{"compound": "InK6Te4Cl", "space_group": "P63mc, no. 186", "method": "r2SCAN+rVV10", "band centre from the valence band top (filled shells, Te 5s) [eV]": -9.52, "electrons per atom (filled shells, Te 5p)": 5.0, "band centre from the valence band top (filled shells, Te 5p) [eV]": -0.87, "electrons per atom (filled shells, Cl 3p)": 5.8, "band centre from the valence band top (filled shells, Cl 3p) [eV]": -2.59}
{"compound": "PbLiKCl4", "space_group": "P21/m, no. 11", "method": "r2SCAN+rVV10", "band centre from the valence band top (filled shells, Cl 3p) [eV]": -1.49}
{"compound": "HgGdCsTe3", "space_group": "Cmcm, no. 63", "method": "r2SCAN+rVV10", "band centre from the valence band top (filled shells, Hg 5d) [eV]": -7.04, "electrons per atom (filled shells, Te 5s)": 1.8, "band centre from the valence band top (filled shells, Te 5s) [eV]": -10.64, "electrons per atom (filled shells, Te 5p)": 4.8, "band centre from the valence band top (filled shells, Te 5p) [eV]": -1.82}
{"compound": "LuRbAs2S7", "space_group": "C2, no. 5", "method": "r2SCAN+rVV10", "band centre from the valence band top (filled shells, As 4s) [eV]": -12.77, "electrons per atom (filled shells, As 4p)": 2.7, "electrons per atom (filled shells, S 3p)": 4.6, "band centre from the valence band top (filled shells, S 3p) [eV]": -1.86}
{"compound": "CaSb4Te7", "space_group": "P-3m1, no. 164", "method": "r2SCAN+rVV10", "band centre from the valence band top (filled shells, Te 5p) [eV]": -2.70}
{"compound": "Ga4GeS4", "space_group": "Pa-3, no. 205", "method": "DFT (r2SCAN)", "band centre from the valence band top (filled shells, Ge 4p) [eV]": -1.89, "electrons per atom (filled shells, S 3p)": 4.5, "band centre from the valence band top (filled shells, S 3p) [eV]": -2.78}
{"compound": "AgLuBaTeS2", "space_group": "P21/m, no. 11", "method": "r2SCAN+rVV10", "band centre from the valence band top (filled shells, Lu 4f) [eV]": -5.64, "electrons per atom (filled shells, Te 5s)": 1.8, "band centre from the valence band top (filled shells, Te 5s) [eV]": -11.39, "electrons per atom (filled shells, Te 5p)": 4.9, "band centre from the valence band top (filled shells, Te 5p) [eV]": -2.77, "electrons per atom (filled shells, S 3p)": 5.0}
{"compound": "LaAg2LiCl6", "space_group": "R3, no. 146", "method": "r2SCAN+rVV10", "band centre from the valence band top (filled shells, Cl 3p) [eV]": -2.71}
{"compound": "RbNaNpBr6", "space_group": "P-31c", "method": "r2SCAN+U", "band centre from the valence band top (filled shells, Br 4p) [eV]": -1.07}
{"compound": "AgAcCaTe3", "space_group": "P21/m, no. 11", "method": "r2SCAN+rVV10", "band centre from the valence band top (filled shells, Te 5s) [eV]": -10.47, "electrons per atom (filled shells, Te 5p)": 4.8, "band centre from the valence band top (filled shells, Te 5p) [eV]": -1.95}
{"compound": "CuLaSrTe3", "space_group": "Cmcm, no. 63", "method": "r2SCAN+rVV10", "band centre from the valence band top (filled shells, Te 5s) [eV]": -10.64, "electrons per atom (filled shells, Te 5p)": 4.9, "band centre from the valence band top (filled shells, Te 5p) [eV]": -2.25}
{"compound": "HgCeRbTe3", "space_group": "Cmcm, no. 63", "method": "r2SCAN+rVV10", "band centre from the valence band top (filled shells, Hg 5d) [eV]": -7.46, "electrons per atom (filled shells, Te 5s)": 1.8, "band centre from the valence band top (filled shells, Te 5s) [eV]": -10.94, "electrons per atom (filled shells, Te 5p)": 4.7, "band centre from the valence band top (filled shells, Te 5p) [eV]": -2.17}
{"compound": "Ga2TlKI4", "space_group": "P2/m, no. 10", "method": "r2SCAN+rVV10", "band centre from the valence band top (filled shells, Ga 4s) [eV]": -3.68, "electrons per atom (filled shells, Ga 4p)": 1.0, "electrons per atom (filled shells, I 5p)": 5.3, "band centre from the valence band top (filled shells, I 5p) [eV]": -2.20}
{"compound": "SnAgLa3Se7", "space_group": "P63, no. 173", "method": "r2SCAN+rVV10", "band centre from the valence band top (filled shells, Sn 5s) [eV]": -8.05, "electrons per atom (filled shells, Sn 5p)": 2.1, "electrons per atom (filled shells, Se 4p)": 4.6, "band centre from the valence band top (filled shells, Se 4p) [eV]": -2.13}
{"compound": "U2YTl3Se6", "space_group": "C2/m, no. 12", "method": "r2SCAN+rVV10", "band centre from the valence band top (filled shells, U 5f) [eV]": -0.32, "electrons per atom (filled shells, Se 4p)": 4.5, "band centre from the valence band top (filled shells, Se 4p) [eV]": -3.39}
{"compound": "SnAg2BaTe3Se", "space_group": "P1, no. 1", "method": "r2SCAN+rVV10", "band centre from the valence band top (filled shells, Se 4p) [eV]": -3.16}
{"compound": "CuLa2FrS4", "space_group": "Cmcm, no. 63", "method": "r2SCAN+rVV10", "band centre from the valence band top (filled shells, S 3p) [eV]": -2.59}
{"compound": "Cs2CeHgCl6", "space_group": "Pmmn", "method": "r2SCAN+rVV10", "band centre from the valence band top (filled shells, Hg 5d) [eV]": -4.31, "electrons per atom (filled shells, Cl 3p)": 5.4, "band centre from the valence band top (filled shells, Cl 3p) [eV]": -2.58}
{"compound": "NpAg2BaBr8", "space_group": "P-1, no. 2", "method": "r2SCAN+U", "band centre from the valence band top (filled shells, Np 5f) [eV]": -1.89, "electrons per atom (filled shells, Br 4p)": 5.4, "band centre from the valence band top (filled shells, Br 4p) [eV]": -2.24}
{"compound": "KCdNpBr6", "space_group": "P-31c", "method": "r2SCAN+U", "band centre from the valence band top (filled shells, Np 5f) [eV]": -0.33, "electrons per atom (filled shells, Br 4p)": 5.5, "band centre from the valence band top (filled shells, Br 4p) [eV]": -2.37}
{"compound": "TlHgSbS3", "space_group": "P21/m", "method": "r2SCAN+rVV10", "band centre from the valence band top (filled shells, Sb 5s) [eV]": -8.24, "electrons per atom (filled shells, Sb 5p)": 2.4, "electrons per atom (filled shells, S 3p)": 4.7, "band centre from the valence band top (filled shells, S 3p) [eV]": -2.56}
{"compound": "EuLiCs2Br6", "space_group": "Fm-3m, no. 225", "method": "r2SCAN+rVV10", "band centre from the valence band top (filled shells, Br 4p) [eV]": -1.17}
{"compound": "ScAsSe", "space_group": "Pnma", "method": "DFT (r2SCAN)", "band centre from the valence band top (filled shells, Se 4p) [eV]": -3.30}
{"compound": "RbNpBr6", "space_group": "C2/m", "method": "r2SCAN+rVV10", "band centre from the valence band top (filled shells, Br 4p) [eV]": -1.83}
{"compound": "Rb2NbI4Cl2", "space_group": "C2/m", "method": "r2SCAN+rVV10", "band centre from the valence band top (filled shells, Cl 3p) [eV]": -3.81}
{"compound": "PuCaRbBr6", "space_group": "P-31c, no. 163", "method": "r2SCAN+U", "band centre from the valence band top (filled shells, Br 4p) [eV]": -1.96}
{"compound": "Tl2BrCl", "space_group": "Fm-3m, no. 225", "method": "r2SCAN+rVV10", "band centre from the valence band top (filled shells, Cl 3p) [eV]": -1.89}
{"compound": "CsTlHg2Cl6", "space_group": "C2/c", "method": "r2SCAN+rVV10", "band centre from the valence band top (filled shells, Hg 5d) [eV]": -5.75, "electrons per atom (filled shells, Cl 3p)": 5.6, "band centre from the valence band top (filled shells, Cl 3p) [eV]": -1.90}
{"compound": "CeLi2KI6", "space_group": "R3, no. 146", "method": "r2SCAN+U", "band centre from the valence band top (filled shells, I 5p) [eV]": -1.45}
{"compound": "In2HgTe3Se", "space_group": "P1, no. 1", "method": "r2SCAN+rVV10", "band centre from the valence band top (filled shells, Te 5s) [eV]": -10.78, "electrons per atom (filled shells, Te 5p)": 4.4, "band centre from the valence band top (filled shells, Te 5p) [eV]": -2.17, "electrons per atom (filled shells, Se 4p)": 4.6, "band centre from the valence band top (filled shells, Se 4p) [eV]": -2.51}
{"compound": "La2SrTe4", "space_group": "Cmcm, no. 63", "method": "r2SCAN+rVV10", "band centre from the valence band top (filled shells, Te 5p) [eV]": -1.54}
{"compound": "Al2MnBr2Cl6", "space_group": "C2/m, no. 12", "method": "r2SCAN+U+rVV10", "band centre from the valence band top (filled shells, Cl 3p) [eV]": -2.07}